Computed values

1. Ac4TeSeS4 (space group P2/m): r²SCAN+rVV10 shear modulus 23 GPa, Young's modulus 61 GPa
2. La2Rb2S3 (space group R-3m): r²SCAN+rVV10 barrier height for layer gliding 0.11 meV/Å^2, energy barrier for interlayer sliding at the more resistant gap if two exist 0.11 meV/Å^2
3. MoPt (space group Pmma), (100) surface: r²SCAN specific surface energy 2.50 J/m2
4. MgZnSiO4 (space group Imma), ion: Mn2+, site: Mg: r²SCAN+U, scaled to measurement Mn²⁺ emission energy (r2SCAN+U) 1.69 eV